Computed values

wurtzite AlN with Ca on 16.7% of the cation sites and Zr on 16.7% of the cation sites, (0001) film at +1% biaxial strain, one quasi-random Al32Ca8Zr8N48 cell
functional: GGA-PBEsol
remark: not checked against measurements
clamped static relative permittivity perpendicular to the c axis: 10.97
low-frequency dielectric constant for E ∥ c, clamped cell: 14.61

wurtzite AlN co-doped with Ca (16.7% of cation sites) and Ti (16.7% of cation sites), σ = 0, single SQS configuration, Al₃₂Ca₈Ti₈N₄₈
functional: GGA-PBEsol
clamped static relative permittivity perpendicular to the c axis: 10.84
low-frequency dielectric constant for E ∥ c, clamped cell: 13.55